optB88-vdW predicts that the (10-10) surface of Zr6VGa2 in P-62m (13.0 Å film) has a work function of 3.85 eV.

GGA-PBEsol gives the ScZrN2(10-10) surface in R-3m, #166 (slab thickness = 9.2 Å) a work function of 3.95 eV.

HSE06 hybrid DFT gives the TaSn2(11-20) surface in P6222, #180 (slab thickness = 3.6 Å) a work function of 4.26 eV.

r2SCAN meta-GGA gives the LuAu3(1 0 0) surface in Pmmn, #59 (slab thickness = 4.9 Å) a work function of 4.34 eV.

r2SCAN meta-GGA predicts that the CrN(11-20) surface in P63/mmc, #194 (slab thickness = 4.0 Å) has a work function of 4.28 eV.

GGA-PBEsol predicts that the TaMnGe(10-10) surface in P-62m, #189 (slab thickness = 11.1 Å) has a work function of 4.31 eV.

r2SCAN+D3(BJ)-ATM gives the CsCl-type CaPd(1 1 0) surface (slab thickness = 9.8 Å) a work function of 3.06 eV.

HSEsol gives the YbNiAl(10-10) surface in P-62m, #189 (slab thickness = 5.7 Å) a work function of 2.94 eV.

r2SCAN+D3(BJ)-ATM gives the (10-11) surface of Mg2Hf2Pt3 in R-3m (7.8 Å film) a work function of 3.27 eV.

GGA-PBEsol gives the La6GeTe3S2(0 1 0) surface in C2/m, #12 (slab thickness = 6.4 Å) a work function of 2.63 eV.

r2SCAN+SOC predicts that the LaZn3Si(1 0 0) surface in I4mm, #107 (slab thickness = 4.2 Å) has a work function of 3.64 eV.

HISS gives the Co2ZnGe(1 1 0) surface in P4/mmm, #123 (slab thickness = 6.0 Å) a work function of 4.68 eV.